rVV10 gives a (11-20)-oriented surface of hexagonal close-packed tin (11.8 Å slab) a work function φ of 4.24 eV. Experimentally, Sn (phase not stated) has a work function of 4.4 eV (value at 0 K).